1. CH3CH2CH2C adsorbate on Mo3Si(110), Si-terminated: optB88-vdW//rev-vdW-DF2 (remark: the same calculation in rev-vdW-DF2 missed its lab check) formation energy referenced to gas-phase CH4 and H2 2.86 eV